Simulation summary

Compound	Space group	Case	Functional	Remark	Result
beta-Si3N4	-	C–Ge defect pair (CSi–GeSi), charge 0, Cs symmetry, local vibrational mode: the 2nd highest of 4, in a phonon gap	r2SCAN	its lab check passed, but had no case like this	isotope shift of the harmonic wavenumber (¹³C in place of ¹²C at the defect's C) -6.8 cm-1
TiSi2	No. 70	Pd dissolved, element-rich limits at μ_i = μ_i(pure element) or where a vacancy formation energy reaches zero, other compounds neglected	r2SCAN	not checked against measurements	equilibrium activation energy of diffusion as an interstitial, from its most stable site (Ti-rich) 2.59 eV; equilibrium activation energy of diffusion as an interstitial, from its most stable site (Si-rich) 2.84 eV
Cl substituting for Si at the coincidence interface of Si-terminated CoSi2(111) with two sheets of graphene	-	1.10 nm² per solute atom, 3:7 coincidence of surface unit cells, 10.9° in-plane rotation, strain in graphene of 0.1% and 0.1%	r²SCAN+rVV10	not checked against measurements; an idealized interface, with no sites tried inside the graphene	segregation energy from a substitutional site in bulk CoSi2 (negative if bound) (most stable site) -3.43 eV
TiAl3	No. 139	C in an interstitial position (C_i), CH4/H2 atmosphere at 1 bar per gas, in the absence of compound formation	r2SCAN	not checked against measurements; beyond the dilute limit, so only a formal value	log10 of the solubility in C atoms per host atom (800 °C) -1.0
gas-phase reaction IrCl(CO)2 → Ir(CO)2 + Cl	-	-	r²SCAN-D4//PBE0-D3(BJ)	not checked against measurements; spin-orbit coupling is treated only roughly	bond dissociation enthalpy at 298 K 403.1 kJ/mol
Ru	No. 194	exchange of a solute Pd atom with a neighboring Ru vacancy, jump distance 2.7 Å, fractional displacement (1, 1, 0)	r2SCAN	not checked against measurements	energy barrier 1.86 eV
GaAs	No. 216	ordered substitutional alloy with Al occupying 1/4 of the Ga sites, electrically neutral P-43m cell of Ga3AlAs4, shear loading along [11-2] on (111), fully relaxed apart from the imposed shear	r2SCAN	-	true shear stress (at 21% shear strain) 5.43 GPa; true shear stress (at 24.5% shear strain) 5.84 GPa; true shear stress (at 28% shear strain) 6.14 GPa; true shear stress (at 31.5% shear strain) 6.35 GPa; true shear stress (at 35% shear strain) 6.38 GPa; true shear stress (at 38.5% shear strain) 6.37 GPa
clean Mo(110)	-	surface Mo atom (bonded to 10 Mo, and to 2 C and Mo of the adsorbate; 0.1 Å above the adsorbate-free surface's top heavy atom) beside the adsorbed product of the step Mo(CO)6 → Mo(CO)5* + CO*, adsorption density 0.89 nm⁻²	PBEsol ΔSCF on r²SCAN+rVV10 geometries	its lab check passed, but had no case like this; the product may have lower forms	core-level Mo 3d5/2 binding energy (from the Fermi level, calibrated to one measured line) 227.84 eV; core-level Mo 3d5/2 binding-energy shift (relative to the substrate's own line) -0.06 eV
gas-phase reaction InCl3(NCMe) → InCl3 + MeCN	-	NCMe: acetonitrile	PBE0-D3(BJ)	this method missed its lab check	bond dissociation enthalpy at 298 K 85.2 kJ/mol; reaction entropy at 298 K and 1 bar 128 J/(mol K)
the reaction C2H2* → 2 CH* on Rh(211)	-	-	RPBE//rev-vdW-DF2	not checked against measurements	reaction energy (each species adsorbed separately) -0.23 eV
Ta(NH3)Cl4(ads) → Ta(NH3)Cl3(ads) + Cl(ads) on ε-TaN(10-11) (N termination)	-	-	rev-vdW-DF2	the saddle is mainly another motion than the bond's breaking	Ta-Cl distance in the transition state (breaking bond) 2.53 Å; magnitude of the transition state's imaginary frequency (rigid slab) 47 cm-1; net Bader charge on the adsorbate in the transition state -0.63 e; zero-point correction to the forward barrier -0.03 eV
cubic Sc2O3	Ia-3	N migration by the vacancy mechanism, path: the lowest for long-range travel, on O's site, paired with a vacancy of O, charge +1	HSE06	a rival form or path lies close; not checked against measurements	lowest principal value of the saddle's elastic dipole less the ground state's orientation average (positive if it expands the crystal) -0.3 eV; middle principal value of the saddle's elastic dipole less the ground state's orientation average (positive if it expands the crystal) 4.0 eV; highest principal value of the saddle's elastic dipole less the ground state's orientation average (positive if it expands the crystal) 10.8 eV
the intermediate in the aqueous cleavage of the Si-Si bond of SiH2-SiH2 in the ring SiH2(SiH2)3 (a cluster model of amorphous silicon) by water	-	3 further explicit waters, in pure water, direct path with no adduct; at this point: with the bond broken and a new group on the center	ωB97M-V/SMD//B3LYP-D4	-	intrinsic atomic orbital charge on the central Si 0.84 e; intrinsic atomic orbital charge on the leaving Si -0.33 e; Si-O Wiberg bond order (new bond) 0.71
adsorbate-free Si(100) with tilted dimers in a p(2×2) arrangement	-	band of the C-H stretch of CH2 bonded to C and N (the higher in wavenumber of 2 such; 2 modes per cell) at the reacting site after the step Hf(NEtMe)4 → Hf(NEtMe)3* + NEtMe*, cell covering 1.2 square nanometres	r²SCAN+rVV10	the product may have lower forms	harmonic wavenumber (intensity-weighted mean) 3023 cm-1; anharmonic wavenumber (Morse estimate) 2887 cm-1; harmonic wavenumber with D in place of H 2233 cm-1
InGaZnO4	No. 10	Al–N defect pair (AlGa–NO), ordered cations, ground-state configuration in each charge state	DD-r²SCAN	the supercell may bias an open shell's anisotropy; not checked against measurements	lowest principal value of the elastic dipole (positive if it expands the crystal) (charge +2, Fermi level at the valence band top) 0.3 eV; middle principal value of the elastic dipole (positive if it expands the crystal) (charge +2, Fermi level at the valence band top) 8.8 eV; highest principal value of the elastic dipole (positive if it expands the crystal) (charge +2, Fermi level at the valence band top) 18.4 eV
monoclinic ZrO2	No. 14	C in an interstitial position (C_i), charge +4, atom: Zr with 7 O at 2.00 to 2.54 Å and 1 C at 2.76 Å, 2.8 Å from the defect	HSE06 ΔSCF on r²SCAN geometries	such values missed their lab check, which had only other elements	core-level Zr 3d binding-energy shift (relative to the perfect crystal) 1.05 eV
α-Al2O3	R-3c	Ca on Al's site next to interstitial H, charge +1, C1 symmetry, atom: the defect's H, with 1 O and 1 Ca as neighbours	r2SCAN	-	bond angle O-H-Ca 99 degrees; distance H···O (to the nearest acceptor that the O-H faces) 1.75 Å; distance O···O (to the nearest acceptor that the O-H faces) 2.7 Å; angle O-H···O (to the nearest acceptor that the O-H faces) 161 degrees
gas-phase dissociative electron attachment e⁻ + SiMe2(OMe) → SiMe2⁻ + OCH3	-	-	ωB97M-V//ωB97X-D3(BJ)	not checked against measurements	thermochemical threshold energy at 0 K 3.27 eV
clean W(110)	-	ordered monolayer of the amine C12H27N (R-NH2 → RNH2*, R = dodecyl), grafting density 3.54 molecules/nm², 1 per simulation cell	optB88-vdW on rev-vdW-DF2 geometries	not checked against measurements	reaction energy per molecule (from the uncoated surface and the gas, negative if favourable) -2.55 eV
amorphous multicomponent oxide with In, Ga and Zn cations in a mole ratio of 10:1:1	-	In atom (bonded to 7 O; to 6 O without the defect; 2.40 Å from the defect) at interstitial H (charge -1; as a hydroxyl; nearest metals Ga at 2.4 Å, In at 2.4 Å, Zn at 2.6 Å, In at 2.8 Å and In at 3.1 Å)	LAK on r²SCAN geometries	such values missed their lab check, which had only other elements; a learned potential made the glass; metals trap two of the electrons, and in HSE06 such forms are almost never as stable as charge +1; includes a lasting rearrangement of the glass	quadrupole coupling C_Q of ¹¹⁵In 94 MHz
gaseous Cu(NH2)(acac)⁺	-	singlet, cation of: (acetylacetonato)(amido)copper	r²SCAN-D4//ωB97X-D3(BJ)	a ground state's spin is unsure	electronic energy of the triplet relative to the singlet 0.39 eV
the gas-phase dissociative electron attachment e⁻ + ZrBr → Zr⁻ + Br	-	-	r²SCAN-D4//ωB97X-D3(BJ)	not checked against measurements; includes a large, rough spin-orbit shift; a ground state's spin is unsure; an atom's spin-orbit lowering may be too small	thermochemical threshold energy at 0 K 3.79 eV
the aqueous cleavage of the Si-O bond of Si(OH)2-O in the ring Si(OH)2O(Si(OH)2O) (a cluster model of strained SiO2) by acid hydrolysis with H3O⁺	-	3 further explicit waters, etchant at 1 mol/L, associative path	PBE0-D3(BJ)/SMD//B3LYP-D4	this method missed its lab check; the vibrations don't confirm a saddle; probably too high, as the hydronium must stay beside the bond	Gibbs energy barrier at 25 °C (largest rise from the reactants or any minimum reached first) 45.3 kJ/mol; log10 of the Eyring rate per bond in s⁻¹ (25 °C, 1 mol/L of etchant) 4.9
amorphous multicomponent oxide with In, Ga and Zn cations in a mole ratio of 1:3:6	-	O atom (neighbours Zn at 2.09 Å (which has 4 O), Ga at 2.12 Å (4 O), In at 2.16 Å (5 O), Zn at 2.32 Å (5 O); 2.39 Å from the defect) at an O vacancy (charge +1; the missing O was bonded to 2 Ga and 1 Zn; nearest metals Ga at 1.5 Å, Ga at 1.6 Å, Zn at 3.0 Å, Zn at 3.1 Å and Zn at 3.5 Å)	HSE06 on r²SCAN geometries	not checked against measurements; a learned potential made the glass; this form is never the stable one in HSE06	isotropic ¹⁷O hyperfine coupling -107 MHz; principal ¹⁷O hyperfine value (smallest in size) -90.0 MHz; principal ¹⁷O hyperfine value (middle in size) -91.0 MHz; principal ¹⁷O hyperfine value (largest in size) -139 MHz